Q: What does DD-PBE0 on HSE06 geometries give for the (B_Mg + Ti_Mg) complex in B1 magnesium monoxide (charge +1, spin 1, about C1 symmetry, nucleus: Mg with 5 O at 2.01 to 2.10 Å, 3.05 Å from the atom with the most spin) (remark: the isotropic part lacks core polarization)?
A: The isotropic hyperfine constant a(²⁵Mg) is -0.36 MHz and the anisotropic ²⁵Mg hyperfine coupling constant b (A∥ = a + 2b) is -0.27 MHz.